Calculated properties

* Ru/Si-terminated CsCl-type RuSi(110) with one Ru atom replaced by In at a depth of 0.2 Å, indium relaxes away from the ideal site: rev-vdW-DF2 vertical offset of In above the highest atoms of the clean substrate 0.98 angstrom, off-centre displacement of the indium atom 1.15 angstrom, nearest-neighbor In–Si distance 2.87 angstrom, nearest-neighbor In–Ru distance 2.94 angstrom, atoms-in-molecules (AIM) charge of indium 0.47 e, largest host-lattice atomic displacement u_max 0.22 angstrom
* In in place of one Rh atom 0.7 Å below the stepped Rh(211) surface: rev-vdW-DF2 vertical offset of In above the highest atoms of the clean substrate -0.19 angstrom, off-centre displacement of the indium atom 0.56 angstrom, nearest-neighbor In–Rh distance 2.74 angstrom, atoms-in-molecules (AIM) charge of indium 0.60 e, largest host-lattice atomic displacement u_max 0.05 angstrom